Calculated properties

wurtzite InP by SevenNet-0 (machine-learned potential) => wavenumber of the lowest-lying optical phonon at the Brillouin zone centre (negative if imaginary) 70.01 cm-1